| Formula | Theory | C-H bond length in the transition state (breaking bond) [Å] | Absolute value of the transition-state imaginary frequency, frozen slab [cm^-1] | net Bader charge of the adsorbate at the transition state [e] | E_ZPE(TS) − E_ZPE(IS) [eV] |
|---|---|---|---|---|---|
| formation of cyclo[C(CCH)CHCH(O)CHCH]* and H* from cyclo[C(CCH₂)CHCH(O)CHCH]* on the Ru(101̄1) facet | rev-vdW-DF2 | 1.58 | 885 | -1.32 | -0.13 |
| H-transfer step from adsorbed CH₂CHC to the Mo(321) surface, CH₂CHC* → CHCHC* + H* | rev-vdW-DF2 | 1.61 | 1002 | -1.53 | -0.14 |
| formation of cyclo[C(C)CCHCHCH]* and H* from cyclo[C(C)CHCHCHCH]* on the Ir(211) facet | rev-vdW-DF2 | 1.42 | 719 | -0.42 | -0.12 |
| the reaction HCHO* → HCO* + H* on Rh(211) | rev-vdW-DF2 | 1.52 | 631 | -0.26 | -0.11 |